Simulation summary

Q: What does PBEsol ΔSCF on r²SCAN+rVV10 geometries give for an N atom (in a molecule with no bond to the surface; bonded to 2 H and C) of intact adsorbed aniline on Ru(0001), with a full layer of H in fcc hollows (coverage 0.99 per nm²) (remark: not checked against measurements)?
A: The core-level N 1s binding-energy shift (relative to N bonded to 2 H and C in gaseous aniline, after adding the adsorbate-free surface's work function) is -1.28 eV.